Simulation summary

crystal  symmetry  case  method  remark  result
Cr2Pt9Cu  I4/mmm  I4/mmm order with 67% unlike pairs  PBEsol  -  average volume per atom 14.3 Å^3/atom
H2Ca2O3  P-3m1  +0.8% uniaxial strain along [11-20]  GLLB-SC  doubtful  m_h* (harmonic average over directions) 1.966 m₀